Computed values

- Pd4SSe2Te5 in P1: r2SCAN+rVV10 (remark: doubtful: it includes the strain energy of another functional's geometry) energy of formation -0.27 eV/atom
- M'-type ytterbium tantalate: SevenNet-0+D3(BJ) (machine-learned potential) energy of formation -2.85 eV/atom
- La2ScZn in P4mm: hybrid DFT (HSE06) (remark: doubtful: it includes the strain energy of another functional's geometry) energy of formation -0.13 eV/atom
- Ba2SrLu2O5Te in I4/mmm: DFT (PBEsol) energy of formation -2.99 eV/atom
- TaTe5 in Cmcm, two-dimensional crystal, 1 layer: r2SCAN+D3(BJ)-ATM (remark: doubtful: it includes the strain energy of another functional's geometry) energy of formation -0.11 eV/atom
- K4BeP2 in R-3m: hybrid DFT (HSE06) energy of formation -0.43 eV/atom
- Ag4Cu2Pt3 in Imm2: DFT (r2SCAN) energy of formation 0.00 eV/atom
- RaIrPtSe5O in P1: DFT (PBEsol) energy of formation -0.60 eV/atom